Calculated properties

We ran LAK on r²SCAN geometries on a Ga atom (with a share of the trapped electrons; neighbours O at 1.86, 1.88 and 2.03 Å; nearest metal Ga at 2.72 Å; 1.51 Å from the defect) at an O vacancy (charge 0; the missing O was bonded to 2 Ga and 1 Zn; nearest metals Ga at 1.5 Å, Ga at 1.7 Å, Zn at 2.6 Å, Zn at 3.2 Å and Ga at 3.6 Å) in a-GaZnO (Ga:Zn = 2:1) (remark: such values missed their lab check; a learned potential made the glass) and found that its gallium-71 quadrupolar coupling C_Q is 20.3 MHz and its EFG asymmetry parameter η is 0.62.